DFT results

Within r2SCAN, the B–Li complex (B_{Ga}–Li_{i}) in GaN (charge +1, Cs symmetry, local vibrational mode: the 8th highest of 9, in a phonon gap) is found to have a share of the mode's kinetic energy (on an N 1.79 Å from the defect's B) of 0.25, a share of the mode's kinetic energy (on the defect's B) of 0.23, a share of the mode's kinetic energy (on the defect's Li) of 0.15, a share of the mode's kinetic energy (on an N 1.58 Å from the defect's B) of 0.04, a share of the mode's kinetic energy (on a Ga 2.41 Å from the defect's Li, the higher in share of 2 such) of 0.04 and a share of the mode's kinetic energy (on a Ga 2.41 Å from the defect's Li, the lower in share of 2 such) of 0.04.
Within r2SCAN, the C–Ga complex (C_{Si}–Ga_{Si}) in 4H-SiC in P6_3mc (4H polytype, charge 0, Cs symmetry, local vibrational mode: the 2nd highest of 3, in a phonon gap) is found to have a share of the mode's kinetic energy (on a C 1.68 Å from the defect's C, the higher in share of 2 such) of 0.30, a share of the mode's kinetic energy (on a C 1.68 Å from the defect's C, the lower in share of 2 such) of 0.29 and a share of the mode's kinetic energy (on the defect's C) of 0.14.
Within r2SCAN, the C–H complex (C_{i}–H_{i}) in diamond (C) (charge 0, Cs symmetry, local vibrational mode: the 7th highest of 7, mostly of atoms other than the defect's H and C) is found to have a share of the mode's kinetic energy (on a C 1.43 Å from the defect's C) of 0.19, a share of the mode's kinetic energy (on a nearby C, the higher in share of 2 such) of 0.19, a share of the mode's kinetic energy (on a C 1.44 Å from the defect's C) of 0.18, a share of the mode's kinetic energy (on a nearby C, the lower in share of 2 such) of 0.12 and a share of the mode's kinetic energy (on the defect's C) of 0.03.
Within r2SCAN, Nb on Zr's site next to Si on Zr's site in monoclinic ZrO2 in P21/c (charge +1, C1 symmetry, local vibrational mode: the highest of 2, mainly a stretch of O-Si) is found to have a share of the mode's kinetic energy (on an O 1.64 Å from the defect's Si) of 0.71, a share of the mode's kinetic energy (on the defect's Si) of 0.20 and a share of the mode's kinetic energy (on an O 1.71 Å from the defect's Si) of 0.04.
The Ta–H complex (Ta_{Hf}–H_{i}) in polar orthorhombic HfO2 in Pca2_1 (charge -1, C1 symmetry, local vibrational mode: the 2nd highest of 3) was studied in r2SCAN, where its share of the mode's kinetic energy (on the defect's H) equals 0.97.
The F–H complex (F_{O}–H_{i}) in cubic Y2O3 in Ia-3 (charge 0, C1 symmetry, local vibrational mode: the 2nd highest of 3) was studied in r2SCAN, where its share of the mode's kinetic energy (on the defect's H) equals 0.97 and its angle of the motion from a ⟨110⟩ direction (for the defect's H) equals 6 degrees.